First-principles data

When rocksalt yttrium bismuthide is calculated with HSE06 + SOC, the intrinsic carrier density at 300 K is 5.9e+20 cm^-3, the intrinsic carrier density at 600 K is 6.1e+20 cm^-3 and the intrinsic carrier density at 900 K is 6.3e+20 cm^-3. When MoNiP2 (P6_3/mmc, no. 194) is calculated with HSE06 + SOC, the intrinsic carrier density at 300 K is 1.5e+21 cm^-3, the intrinsic carrier density at 600 K is 1.6e+21 cm^-3 and the intrinsic carrier density at 900 K is 1.7e+21 cm^-3. We ran r2SCAN + SOC on pyrite-type silicon diphosphide (remark: The undoped crystal's own electrons and holes change the coefficient by 10 μV/K or more up to 10²¹ per cm³ at 300 K, up to 10²¹ at 600 K and up to 10²¹ at 900 K, and the second set's often at heavier doping and lower temperature too. Those values hang on the overlap, and on giving electrons and holes the same relaxation time. r2SCAN can close a real gap. HSE06 gives these bands no gap) and found that its intrinsic carrier density at 300 K is 7.5e+20 cm^-3, its intrinsic carrier density at 600 K is 7.7e+20 cm^-3 and its intrinsic carrier density at 900 K is 8.1e+20 cm^-3. We ran r2SCAN + SOC on ordered In0.5Ga0.5S (I4/mcm, no. 140) (remark: The undoped crystal's own electrons and holes change the coefficient by 10 μV/K or more up to 10²⁰ per cm³ at 300 K, up to 10²⁰ at 600 K and up to 10²⁰ at 900 K, and the second set's often at heavier doping and lower temperature too. Those values, of which some even have their sign reversed, hang on the overlap, and on giving electrons and holes the same relaxation time. r2SCAN can close a real gap. HSE06 gives these bands no gap) and found that its intrinsic carrier density at 300 K is 3.5e+19 cm^-3, its intrinsic carrier density at 600 K is 5e+19 cm^-3 and its intrinsic carrier density at 900 K is 7.2e+19 cm^-3. When Ag2HgSiTe3Se (Cm, no. 8) is calculated with r2SCAN + SOC (remark: The undoped crystal's own electrons and holes change the coefficient by 10 μV/K or more up to 10¹⁸ per cm³ at 600 K and up to 10¹⁹ at 900 K, and the second set's often at heavier doping and lower temperature too. Those values, of which some even have their sign reversed, hang on the gap, and on giving electrons and holes the same relaxation time. r2SCAN usually makes a gap too narrow. HSE06 gives these bands a gap of 0.83 eV), the intrinsic carrier density at 300 K is 8e+14 cm^-3, the intrinsic carrier density at 600 K is 2.5e+17 cm^-3 and the intrinsic carrier density at 900 K is 2.8e+18 cm^-3. We ran HSE06 + SOC on full-Heusler YPd2Sb and found that its intrinsic carrier density at 300 K is 7.7e+20 cm^-3, its intrinsic carrier density at 600 K is 8.2e+20 cm^-3 and its intrinsic carrier density at 900 K is 9e+20 cm^-3. We ran r2SCAN + SOC on stannite copper cadmium tin selenide (remark: The undoped crystal's own electrons and holes change the coefficient by 10 μV/K or more up to 10¹⁹ per cm³ at 300 K, up to 10²⁰ at 600 K and up to 10²⁰ at 900 K, and the second set's often at heavier doping and lower temperature too. Those values, of which some even have their sign reversed, hang on the gap, and on giving electrons and holes the same relaxation time. r2SCAN can close a real gap) and found that its intrinsic carrier density at 300 K is 1.5e+18 cm^-3, its intrinsic carrier density at 600 K is 6.7e+18 cm^-3 and its intrinsic carrier density at 900 K is 1.8e+19 cm^-3. When AgZn2InTe4 (I-42m, no. 121) is calculated with HSE06 + SOC, the intrinsic carrier density at 900 K is 5.1e+15 cm^-3. We ran r2SCAN + SOC on PtSnSe4 (C2/m, no. 12) (remark: The undoped crystal's own electrons and holes change the coefficient by 10 μV/K or more up to 10¹⁹ per cm³ at 900 K, and the second set's often at heavier doping and lower temperature too. Those values hang on the gap, and on giving electrons and holes the same relaxation time. r2SCAN usually makes a gap too narrow. HSE06 gives these bands a gap of 0.99 eV) and found that its intrinsic carrier density at 600 K is 7.6e+16 cm^-3 and its intrinsic carrier density at 900 K is 1.8e+18 cm^-3. When hafnium disulfide (R-3m, no. 166) is calculated with r2SCAN + SOC (remark: The undoped crystal's own electrons and holes change the coefficient by 10 μV/K or more up to 10¹⁸ per cm³ at 900 K, and the second set's often at heavier doping and lower temperature too. Those values hang on the gap, and on giving electrons and holes the same relaxation time. r2SCAN usually makes a gap too narrow. HSE06 gives these bands a gap of 1.80 eV), the intrinsic carrier density at 600 K is 7.6e+14 cm^-3 and the intrinsic carrier density at 900 K is 9.1e+16 cm^-3. When Sr2CaAl2As4 (C2/m, no. 12) is calculated with r2SCAN + SOC (remark: The undoped crystal's own electrons and holes change the coefficient by 10 μV/K or more up to 10¹⁸ per cm³ at 600 K and up to 10¹⁹ at 900 K, and the second set's often at heavier doping and lower temperature too. Those values, of which some even have their sign reversed, hang on the gap, and on giving electrons and holes the same relaxation time. r2SCAN usually makes a gap too narrow. HSE06 gives these bands a gap of 0.78 eV), the intrinsic carrier density at 300 K is 3.8e+14 cm^-3, the intrinsic carrier density at 600 K is 2.4e+17 cm^-3 and the intrinsic carrier density at 900 K is 2.8e+18 cm^-3. When Bi2MgS4 (C2/m, no. 12) is calculated with HSE06 + SOC, the intrinsic carrier density at 900 K is 3.6e+15 cm^-3.